Calculated properties

HSEsol run on CsVWO6 (Cc) finished: calculated lowest direct bandgap = 4.27 eV, ρ_calc = 6.00 g/cc
r2SCAN+U+rVV10 run on CuNi4O5 (C2/m) finished: B0 = 213 GPa
DFT (r2SCAN) run on CoRuSi2 (P2_1) finished: E_compound − E_competing phases = 15 meV/atom
DFT-PBEsol run on Sr6NiIn2 (P-62m) finished: ρ_calc = 4.23 g/cc, total density of states (TDOS) at EF = 1.04 per eV per atom
hybrid DFT (HSE06) run on Lu3ZnAs3Te (I-43m) finished: calculated VBM–CBM gap = 0.00 eV
DFT (r2SCAN) run on LaPt (Cmcm), (010) slab, differently terminated finished: surface energy per unit area = 0.87 J/m^2
r2SCAN, harmonic run on TaNiGa (Cmcm) finished: maximum phonon energy ħω_max (r²SCAN) = 357 cm^-1, lowest r2SCAN phonon frequency at zone-boundary points q = G/2 (negative if imaginary) = 62 cm^-1, ratio of the frequencies just above and just below the lowest phonon gap in r2SCAN (1 for a gapless spectrum) = 1, r2SCAN rms vibrational amplitude of Ni per Cartesian direction at 0 K = 0.0404 Å, average vibrational frequency of Ni (r2SCAN) = 201 cm^-1, mean force constant of Ni (r2SCAN) = 155 N/m
DFT (r2SCAN) run on Hf3TaN2 (P-3m1) finished: G-modulus = 146 GPa, elastic modulus (E) = 359 GPa
r2SCAN+U run on Na4Cu2TiSnO8 (P-1) finished: bandgap calculated with spin–orbit coupling (SOC) = 1.83 eV
Boltzmann equation in r2SCAN, with H's mass set to 19 run on AcHO (F-43m), temperature: 300, mass of: H, mass: 19.0 finished: directionally averaged κL at 300 K from the r2SCAN phonon BTE with one element's mass altered = 15.35 W m-1 K-1, r2SCAN Boltzmann-transport lattice thermal conductivity κl along the best-conducting direction at 300 K after mass substitution on one element = 15.35 W m-1 K-1, minimum over directions of the lattice thermal conductivity κl at 300 K from r2SCAN Boltzmann transport with mass substitution on one element = 15.35 W m-1 K-1, r2SCAN-BTE phonon thermal conductivity anisotropy factor (highest/lowest direction) at 300 K after changing the atomic mass of one element = 1.00, mean phonon thermal conductivity of the isotopically pure crystal at 300 K from the Boltzmann transport equation in r2SCAN, with the mass of one element altered = 15.36 W m-1 K-1, mean fractional linewidth ⟨Γ/ω⟩ at T = 300 K from the phonon BTE (r2SCAN, one element assigned a different mass) = 2.14 %
DFT (r2SCAN) run on Bi6TeO12 (P-1) finished: magnetic moment = 0.00 μ_B/atom
DFT (r2SCAN) run on ThRu4Sb12 (Im-3) finished: heat of formation = -0.38 eV/atom
Boltzmann equation in r2SCAN run on Al2(CN2)3 (R-3c) finished: r2SCAN BTE coherent share of κ_lat at 300 K = 4.76 %, κL,max/κL,min at 300 K (r2SCAN, BTE) = 1.50, 300 K lattice thermal conductivity (LTC) in the lowest-κ direction from r2SCAN Boltzmann transport calculations = 12.59 W m-1 K-1, average phonon broadening relative to mode frequency at 300 K from the BTE with the r2SCAN functional = 1.11 %, r2SCAN BTE lattice thermal conductivity at 300 K, averaged over x, y and z = 14.68 W m-1 K-1
DFT (r2SCAN) run on InNb6N3 (P6_3/mmc) finished: ρ_calc = 8.25 g/cc, E_compound − E_competing phases = 121 meV/atom, cohesive energy = 6.36 eV/atom, total density of states (TDOS) at EF = 0.51 per eV per atom
DFT (r2SCAN) run on stannite Cu2HgSiTe4 (I-42m), (001) slab finished: surface energy per unit area = 0.32 J/m^2
r2SCAN+rVV10 run on InGa2As3 (I-4m2) finished: calculated VBM–CBM gap = 0.54 eV